Calculated properties

formula & space group & case & functional & result \\
\hline
EuMg₂Sb₂ (europium magnesium antimonide) & P3̄m1, #164 & at 6 GPa & DFT (r2SCAN) & largest single-site spin moment (m_max) 6.855 μB \\
Zr-Ti-Cr-Fe compound ZrTiCr₂Fe₂ & Amm2, #38 & -1% biaxial strain in the (010) plane & DFT (PBE) & a-axis lattice constant 8.061 angstrom; b 4.946 angstrom; cell parameter along the c axis 8.209 angstrom; ρ_calc 7.200 g cm⁻³; average nearest-neighbor distance ⟨dNN⟩ 2.502 angstrom; distance from chromium to the closest atom in its first coordination shell 2.334 angstrom \\